Q: What does LDA give for a SnSSe (S-Sn-Se from the bottom) on GaSe bilayer in AbbA CaB stacking (stacking sequence read from the bottom up, capital letters denote anions, lattice-matched by strain) (remark: not checked against measurements)?
A: The energy of the valence band top measured from the vacuum level above is -5.650 eV and the vacuum-aligned CBM (top-side vacuum reference) is -5.353 eV.

Q: What does rev-vdW-DF2 with spin-orbit coupling give for the AbbA CbbC-stacked GaSe-type In₂SeTe bilayer, upper layer Se-In-In-Te and lower layer Te-In-In-Se from the bottom (stacking sequence read from the bottom up, capital letters denote anions) (remark: not checked against measurements)?
A: The absolute Γ-point VBM position (referenced to the vacuum above) is -5.186 eV, the VBM weight on layer 1 from the bottom is 50 %, the VBM weight on layer 2 from the bottom is 50 %, the E_CBM(Γ) − E_vac (top side) is -4.598 eV, the fraction of the CBM probability density in layer 1 from the bottom is 50 % and the fraction of the CBM probability density in layer 2 from the bottom is 50 %.

Task: estimate the rev-vdW-DF2 result for 1L-PtSe₂ on polar 1L-Al₂Se₃ (α-In₂Se₃ type) (cells: 1×1 on 1×1, polar layer: strained to match, dipole toward PtSe₂, fourfold side at the interface) (remark: not checked against measurements).
Answer: energy of the valence band top measured from the vacuum level above -4.939 eV and vacuum-aligned CBM (top-side vacuum reference) -4.526 eV

Q: What does optB86b-vdW give for a bilayer of H-WSeTe (Se-W-Te from the bottom) on H-WSeTe (Te-W-Se from the bottom) in AbA CbC stacking (stacking sequence read from the bottom up, capital letters denote anions) (remark: not checked against measurements)?
A: The energy of the valence band top measured from the vacuum level above is -4.315 eV and the vacuum-aligned CBM (top-side vacuum reference) is -3.446 eV.

Q: What does r2SCAN+rVV10 give for a bilayer of H-WSTe (S-W-Te from the bottom) on H-WSTe (Te-W-S from the bottom) in AbA CbC stacking (stacking sequence read from the bottom up, capital letters denote anions) (remark: not checked against measurements)?
A: The absolute Γ-point VBM position (referenced to the vacuum above) is -3.724 eV, the VBM weight on layer 1 from the bottom is 50 %, the VBM weight on layer 2 from the bottom is 50 %, the conduction band edge E_c at 0.56 of the Γ–K distance from the zone center, relative to the vacuum level on the upper side is -3.138 eV, the fraction of the CBM probability density in layer 1 from the bottom is 50 % and the fraction of the CBM probability density in layer 2 from the bottom is 50 %.

Task: estimate the r2SCAN+rVV10 result for a bilayer of SnSSe (S-Sn-Se from the bottom) in AbC AbC stacking (stacking sequence read from the bottom up, capital letters denote anions) (remark: not checked against measurements).
Answer: VBM energy at 0.04 of the Γ→M path referenced to the vacuum level above -6.158 eV, VBM weight on layer 1 from the bottom 99 %, VBM weight on layer 2 from the bottom 1 %, CBM at M vs. vacuum (top surface) -5.067 eV, fraction of the CBM probability density in layer 1 from the bottom 12 % and fraction of the CBM probability density in layer 2 from the bottom 88 %

Q: What does HSE06 on r2SCAN+rVV10 geometries give for the AbC AcB structure of the antiparallel (AP) bilayer with CdCl₂ above ZrSe₂ (stacking sequence read from the bottom up, capital letters denote anions, lattice-matched by strain) (remark: not checked against measurements)?
A: The absolute Γ-point VBM position (referenced to the vacuum above) is -6.170 eV, the VBM weight on layer 1 from the bottom is 100 %, the VBM weight on layer 2 from the bottom is 0.00 %, the CBM at M vs. vacuum (top surface) is -4.948 eV, the fraction of the CBM probability density in layer 1 from the bottom is 100 % and the fraction of the CBM probability density in layer 2 from the bottom is 0.00 %.

Task: estimate the HSE06 on r2SCAN+rVV10 geometries result for a two-layer stack of CdI₂-type ZnBr₂ atop SnS₂ in antiparallel AbC AcB order (stacking sequence read from the bottom up, capital letters denote anions, lattice-matched by strain) (remark: not checked against measurements).
Answer: VBM energy at 0.32 of the Γ→M path referenced to the vacuum level above -7.384 eV, VBM weight on layer 1 from the bottom 98 %, VBM weight on layer 2 from the bottom 2 %, CBM at M vs. vacuum (top surface) -4.901 eV, fraction of the CBM probability density in layer 1 from the bottom 99 % and fraction of the CBM probability density in layer 2 from the bottom 1 %

Q: What does optB86b-vdW give for SnSe₂ under SnSSe (S-Sn-Se from the bottom), AbC BaC-stacked bilayer (stacking sequence read from the bottom up, capital letters denote anions, lattice-matched by strain) (remark: not checked against measurements)?
A: The energy of the valence band top measured from the vacuum level above is -5.853 eV and the vacuum-aligned CBM (top-side vacuum reference) is -5.362 eV.

Q: What does HSE06 on r2SCAN+rVV10 geometries give for parallel-stacked bilayer MoSi₂N₄ (AbBcBbA BcCaCcB) (biaxial strain ε = +2%, site order: bottom to top, uppercase = anion) (remark: not checked against measurements)?
A: The absolute Γ-point VBM position (referenced to the vacuum above) is -5.524 eV, the VBM weight on layer 1 from the bottom is 95 %, the VBM weight on layer 2 from the bottom is 5 %, the K-valley conduction band edge E_c relative to the vacuum level on the upper side is -3.786 eV, the fraction of the CBM probability density in layer 1 from the bottom is 0.00 % and the fraction of the CBM probability density in layer 2 from the bottom is 100 %.

Q: What does HSE06 on r2SCAN+rVV10 geometries give for a CuInP₂S₆-type AgLaP₂Se₆ monolayer (polarization down, relaxed from polar initial positions) (remark: not checked against measurements; another form is lower than the polar one)?
A: The absolute Γ-point VBM position (referenced to the vacuum above) is -6.534 eV and the K-valley conduction band edge E_c relative to the vacuum level on the upper side is -3.852 eV.

Task: estimate the rev-vdW-DF2 result for a bilayer of ZrSSe (Se-Zr-S from the bottom) on PtSe2 in AbC BaC stacking (sites lettered from the bottom, anions in capitals, strained to a common lattice) (remark: not checked against measurements).
Answer: energy of the valence band top measured from the vacuum level above -5.741 eV and vacuum-aligned CBM (top-side vacuum reference) -5.357 eV

Task: estimate the LDA result for a GaSe/HfSSe van der Waals heterostructure with GaSe below and HfSSe above, AbbA BcA stacked, HfSSe sequence S-Hf-Se from the bottom (stacking sequence read from the bottom up, capital letters denote anions, lattice-matched by strain) (remark: not checked against measurements).
Answer: energy of the valence band top measured from the vacuum level above -5.965 eV and vacuum-aligned CBM (top-side vacuum reference) -5.322 eV

Task: estimate the LDA result for a MoSe₂ 5-layer with stacking sequence AbA/BcB/CaC/BcB/CaC (stacking sequence read from the bottom up, capital letters denote anions) (remark: not checked against measurements).
Answer: energy of the valence band top measured from the vacuum level above -5.215 eV and vacuum-aligned CBM (top-side vacuum reference) -4.401 eV

Q: What does r2SCAN+rVV10 give for PtSSe (Se-Pt-S from the top) on PtS₂ in the AbC AbC stacking (stacking sequence read from the bottom up, capital letters denote anions, lattice-matched by strain) (remark: not checked against measurements)?
A: The valence-band maximum (VBM) energy referenced to the upper vacuum level, at a fraction 0.23 of the path from Γ to K is -5.206 eV, the VBM weight on layer 1 from the bottom is 44 %, the VBM weight on layer 2 from the bottom is 56 %, the conduction band edge E_c at 0.83 of the Γ–K distance from the zone center, relative to the vacuum level on the upper side is -4.256 eV, the fraction of the CBM probability density in layer 1 from the bottom is 28 % and the fraction of the CBM probability density in layer 2 from the bottom is 72 %.

Task: estimate the r2SCAN+rVV10 result for a vertical stack of monolayer GaS (top) and polar monolayer CuBiP₂S₆ (bottom) (√3×√3 on 1×1, 30° twist, polar layer lattice-matched by strain, its polarization P directed toward GaS, contact at its Cu-side surface) (remark: not checked against measurements).
Answer: valence band maximum relative to the vacuum above (at 0.47 of the way from Γ to M in the supercell's folded zone) -5.979 eV, VBM weight on layer 1 from the bottom 96 %, VBM weight on layer 2 from the bottom 4 %, E_CBM relative to the upper vacuum level, at M in the supercell's folded zone -3.755 eV, fraction of the CBM probability density in layer 1 from the bottom 6 % and fraction of the CBM probability density in layer 2 from the bottom 94 %